First-principles data

crystal, symmetry, method, result
tetragonal Mo4TcAs4, "I4/m, #87", r2SCAN+rVV10, net moment 0.00 μB/atom
orthorhombic Rb9Sc8O16, "Cmmm, #65", r2SCAN+rVV10, shear modulus 17 GPa; Young's modulus 42 GPa